{"compound": "ThOsSi3", "space_group": "I4mm", "system": "(100) surface, 8.4 Å film", "method": "r²SCAN", "calculated band gap [eV]": 0.00}
{"compound": "Rb2CrCl4(100)", "space_group": "I4/mmm, No. 139", "system": "7.4 Å film", "method": "HSE06", "calculated band gap [eV]": 2.21}
{"compound": "Be2Re(10-10)", "space_group": "P6_3/mmc, No. 194", "system": "11.3 Å film", "method": "HISS", "calculated band gap [eV]": 0.00}
{"compound": "Ag4SnSb(110)", "space_group": "P4/mmm, No. 123", "system": "5.2 Å film", "method": "HSE06", "calculated band gap [eV]": 0.00}
{"compound": "TiNi2(10-10)", "space_group": "P6_3/mmc, No. 194", "system": "12.2 Å film", "method": "PBEsol", "calculated band gap [eV]": 0.00}
{"compound": "Ca2Au6Sb", "system": "(10-10)-oriented film, about 11 Å thick (on the ordered crystal's own axes), with Cu for the outermost Au", "method": "HSE12s", "calculated band gap [eV]": 0.00}
{"compound": "Zr3PtPd2Al3(10-10)", "space_group": "P-62m, No. 189", "system": "6.0 Å film", "method": "PBEsol", "calculated band gap [eV]": 0.00}
{"compound": "Sr2ZrSnO6", "space_group": "P21/c", "system": "(010) surface, 11.5 Å film", "method": "HSE06", "calculated band gap [eV]": 4.30}
{"compound": "LiAuBr2", "space_group": "R-3m, No. 166", "method": "HSE06", "calculated band gap [eV]": 3.76}
{"compound": "Ti4Nb3(110)", "space_group": "I4/mmm, No. 139", "system": "11.5 Å film", "method": "r²SCAN", "calculated band gap [eV]": 0.00}
{"compound": "CaCuIn2(010)", "space_group": "Cmcm, No. 63", "system": "16.0 Å film", "method": "HSE06", "calculated band gap [eV]": 0.00}
{"compound": "CaZn2Si2(100)", "space_group": "I4/mmm, No. 139", "system": "8.3 Å film", "method": "HSE06", "calculated band gap [eV]": 0.00}